Calculations on Na₄BeP₂ (No. 166) with HSE06 yield a calculated least direct gap of 1.83 eV.
Calculations on Tl₂CdGeTe₄ (No. 121) with HSE06 yield a calculated least direct gap of 0.76 eV.
Calculations on KLiTe (No. 129) with HSE06 yield a calculated least direct gap of 3.28 eV and a calculated band gap with spin-orbit coupling of 3.01 eV.
With HSE06, we obtain for Cs2KLuI6 (Fm-3m) a calculated least direct gap of 4.55 eV.
With HSE06, we obtain for yttrium oxyiodide (YOI) (No. 129) a calculated least direct gap of 4.77 eV.
Calculations on rubidium lead iodide (RbPbI₃) (No. 63) with HSE06 yield a calculated least direct gap of 3.10 eV.
With PBEsol, we obtain for zinc hexafluorostannate (ZnSnF₆) (No. 225) a calculated least direct gap of 3.44 eV.
Calculations on LiZnP (P63mc) with HSE06 yield a calculated least direct gap of 2.06 eV.